Fe2GeS4 in Fd-3m, no. 227, (001) biaxial strain, ε = +0.8% by GGA-PBEsol => density of states within about 0.4 eV of the Fermi level 0.576 states/eV per atom, energy relative to the unstrained cell 0.961 meV/atom, mean in-plane stress, positive in tension 1.302 GPa
TiW2NbO8 in Pmmm, no. 47 by GGA-PBE => volume 11.4 Å³ per atom
AuCuSn8 in C222, no. 21, shear strain of +4.5% between the [100] and [001] directions by DFT-LDA => density of states within about 0.2 eV of the Fermi level 0.440 states/eV per atom
Hf3AlC in Pm-3m by SevenNet-0 (machine-learned potential) => lowest optical phonon at the zone centre (negative if imaginary) 70.10 cm⁻¹
Mg2Al5 in C2/m by PET-OMAD-S (machine-learned potential) => shear modulus (Hill average) 26.98 GPa, Young's modulus (Hill average) 70.52 GPa
Mg2Co3Ni3C2 in Pmmm by DFT-LDA => formation energy -0.19 eV per atom
hexagonal GaN, (10-10) biaxial strain, ε = +1.6% by Tersoff (force field) => energy relative to the unstrained cell 6.614 meV/atom, mean in-plane stress, positive in tension 5.792 GPa
ordered Mg0.5Cd0.5Te in R3m, no. 160 by PET-MAD-S 1.6 (machine-learned potential) => formation energy -0.84 eV per atom